With harmonic transition-state theory on rev-vdW-DF2, we obtain for the formation of AlI$_2$* and CH$_3$CH(CH$_3$)O* from Al(CH$_3$CH(CH$_3$)O)I2* on the Al$_3$Ti(110) surface terminated by aluminum (remark: this method missed its lab check on barriers) a decadic logarithm of the forward rate coefficient in s⁻¹ at 200 °C of 4.5, a decadic logarithm of the forward rate coefficient in s⁻¹ at 300 °C of 6.0, a decadic logarithm of the forward rate coefficient in s⁻¹ at 400 °C of 7.0, a log10 of the site-normalized backward rate constant in s⁻¹ at unit coverages, 300 °C of 9.1 and a log10 of the reactive sticking coefficient at 300 °C of 0.0.